At the r²SCAN + T-matrix and Boltzmann transport level, substitutional Na on the Si site (Na_Si) in 4H-SiC (polytype 4H, cubic (k) Si site, charge state -3, direction-averaged, carrier scattering of phonons omitted) (remark: this method missed its lab check on dopants that give free carriers; the defect's scattering is probably a little low) shows a threshold defect concentration (lowering the lattice thermal conductivity at 300 K by 10%) of 6e+18 cm⁻³ and a threshold defect concentration (lowering the lattice thermal conductivity at 300 K by 50%) of 1.2e+20 cm⁻³.
At the PBEsol (partly with r²SCAN force constants) + T-matrix and Boltzmann transport level, Cl on N's site in wurtzite AlN [P63mc] (charge +2, no free-carrier scattering, averaged over directions) (remark: the same calculation in r2SCAN missed its lab check on dopants that give free carriers; the defect's scattering is probably a little low) shows a threshold defect concentration (lowering the lattice thermal conductivity at 300 K by 10%) of 5.5e+18 cm⁻³ and a threshold defect concentration (lowering the lattice thermal conductivity at 300 K by 50%) of 8.8e+19 cm⁻³.
At the r²SCAN + T-matrix and Boltzmann transport level, substitutional Zr on the Al site (Zr_Al) in alpha-Al2O3 [R-3c] (+1 charge state, excluding phonon scattering by free carriers, isotropic average) (remark: this method missed its lab check on dopants that give free carriers; the defect's scattering is probably a little low) shows a threshold defect concentration (lowering the lattice thermal conductivity at 300 K by 10%) of 2.1e+19 cm⁻³ and a threshold defect concentration (lowering the lattice thermal conductivity at 300 K by 50%) of 4e+20 cm⁻³.
According to r²SCAN + T-matrix and Boltzmann transport, Sn on a lattice site (Sn_C) in C [Fd-3m] (charge-neutral) (remark: this method missed its lab check) has a threshold defect concentration (lowering the lattice thermal conductivity at 300 K by 10%) of 1.1e+18 cm⁻³ and a threshold defect concentration (lowering the lattice thermal conductivity at 300 K by 50%) of 1.7e+19 cm⁻³.